Computed values

adsorbed RuO4 on clean CoSi2(111) with a Si–Co–Si triple layer as the outermost layer, coverage 0.91 per nm², intact / rev-vdW-DF2 (remark: partly dissociated, with a bond stretched by over 18%; at best metastable, as a reacted form is lower in r2SCAN+rVV10; a bond of the surface opens) / shortest bond length between an Ru atom of the adsorbate and an Co atom of the surface 2.38 Å